DFT results

crystal; space group; system; functional; remark; calculated widest band gap in the vicinity of the Fermi level [eV]; calculated E_LUMO − E_HOMO [eV]; experiment
chalcopyrite cadmium silicon diarsenide; -; Ni replacing Cd, substitution level 1/8; PBEsol; doubtful: the moment doesn't fit the electron count, so bands are partly filled on this k-mesh; 0.377; 0.000; undoped CdSiAs2 (chalcopyrite, I-42d): band gap 1.55 eV (298 K, direct)
Rb₄MnBr₆; R3̄c, rhombohedral; -; PBEsol; -; 2.209; 2.209; -